| formula | symmetry | case | theory | remark | result |
|---|---|---|---|---|---|
| monoclinic InGaZnO4 | P2/m | substitutional Pt impurity at the Ga site, Ga and Zn ordered in rows, charge +2, spin 1/2, about C1 symmetry, nucleus: Ga with 5 O at 1.85 to 2.17 Å, 3.45 Å from the atom with the most spin | DD-PBE0 on HSE06 geometries | - | quadrupole coupling eQVzz/h of ⁶⁹Ga 21.8 MHz; net spin on the atom (in its Voronoi cell) 0.009 electrons |
| wurtzite GaN | P63mc | B on Ga's site next to a vacancy of Ga, charge -2, spin 1/2, about C1 symmetry, nucleus: Ga with 4 N at 1.93 to 2.00 Å, 2.0 Å from the atom with the most spin | HSE06 hybrid DFT | the sign means little, as η is near 1 | quadrupole coupling eQVzz/h of ⁶⁹Ga -17.1 MHz; field-gradient asymmetry η 0.98 |
| beta-Ga2O3 | C2/m | substitutional Cr impurity at the Ga site, charge 0, spin 3/2, on the Ga site with 6 O at a mean 2.00 Å, about Cs symmetry, nucleus: Ga with 4 O at 1.83 to 1.87 Å, 3.41 Å from the atom with the most spin, mean of 2 alike | DD-PBE0 on HSE06 geometries | - | quadrupole coupling eQVzz/h of ⁶⁹Ga 15.3 MHz; net spin on the atom (in its Voronoi cell) 0.001 electrons |